## Th2Ni3P4 [P-4m2]
r²SCAN results
crystal density: 8.68 g/cm3
energy relative to competing phases: 48 meV/atom
cohesive energy per atom: 5.48 eV/atom
electronic density of states at the Fermi level N(E_F): 0.28 per eV per atom

## HgCuF₄ [I4/mcm]
constrained RPA (on PBEsol's bands without spin) results
cRPA Hubbard U for the frontier d bands: 3.9 eV
U/W for the frontier d manifold in the constrained random-phase approximation: 8.75
energy cost of moving an electron between two ions divided by the hopping broadening of its orbitals: 10.55

## Na₃Te [Pm-3m]
GGA-PBE results
magnetic moment: 0.00 μ_B/atom

## ZrCo2Be [R-3m]
GGA-PBE results
atomic volume: 13.3 Å^3/atom

## Co₄HoB₄ [P4₂/nmc]
GGA-PBE results
remark: 4f levels left out
theoretical band gap: 0.00 eV

## SnTiRh₂ [Fm-3m]
r²SCAN results
crystal density: 9.85 g/cm3
cohesive energy per atom: 5.41 eV/atom
electronic density of states at the Fermi level N(E_F): 0.99 per eV per atom

## dirubidium tungstate (Rb₂WO₄) [Cmcm]
GGA-PBE results
crystal density: 4.31 g/cm3
energy relative to competing phases: 2 meV/atom
cohesive energy per atom: 5.42 eV/atom

## Hf₂TeBr₆ [P-1]
r²SCAN+rVV10 results
magnetic moment: 0.00 μ_B/atom

## ReRhFeO₆ [P-42₁m]
r²SCAN+rVV10 results
max. atomic moment: 3.73 Bohr magnetons
magnetic polarization J: 0.00 T
E(lowest non-FM order) − E(FM): -96.1 meV per magnetic atom

## AgYBaSe₃ [Cmcm]
r²SCAN+rVV10 results
crystal density: 5.92 g/cm3
energy relative to competing phases: -22 meV/atom
cohesive energy per atom: 4.79 eV/atom

## VTeS [P21/m]
r²SCAN results
crystal density: 4.90 g/cm3
energy relative to competing phases: 105 meV/atom
cohesive energy per atom: 4.09 eV/atom
electronic density of states at the Fermi level N(E_F): 0.39 per eV per atom

## salt of tartar (K₂CO₃) [Fmm2]
r²SCAN results
formation energy per atom: -1.86 eV/atom
experimental value: K2CO3 (P21/c): formation enthalpy = -1181 kJ/mol, or -2.04 eV/atom (298 K)